DFT results

- V2O5 (#80): GGA-PBE net magnetic moment 0.0 μB/atom
- Hg2S (#62): r2SCAN+rVV10 net magnetic moment 0.0 μB/atom
- LiCuS (#216): HSEsol net magnetic moment 0.0 μB/atom
- Ni3SnSi2 (#36): GGA-PBE net magnetic moment 0.0 μB/atom
- TiAl2 (#191): r2SCAN meta-GGA net magnetic moment 0.0 μB/atom
- ZrCu4Cd (F-43m): GGA-PBE net magnetic moment 0.0 μB/atom
- Ba3AlSe4F (#140): GGA-PBE net magnetic moment 0.0 μB/atom
- TmMg4Tl5 (#83): r2SCAN meta-GGA (remark: 4f moments left out) net magnetic moment 0.0 μB/atom
- Cs2Ta2VO8 (#100): r2SCAN+U net magnetic moment 0.0 μB/atom
- Cs2LiLuF6 (#225): GGA-PBE net magnetic moment 0.0 μB/atom
- Sc5Ni3C6 (#25): r2SCAN meta-GGA net magnetic moment 0.0 μB/atom
- Ba2CrP2 (#72): r2SCAN meta-GGA net magnetic moment 0.0 μB/atom
- Tl2MnF6 (P4/nmm): HSE06 hybrid DFT net magnetic moment 0.0 μB/atom
- YNi3Al2 (#191): r2SCAN meta-GGA net magnetic moment 0.0 μB/atom
- LaMo2Si2C (#123): r2SCAN meta-GGA net magnetic moment 0.0 μB/atom
- Cs2LiI3 (Cmcm): r2SCAN+rVV10 net magnetic moment 0.0 μB/atom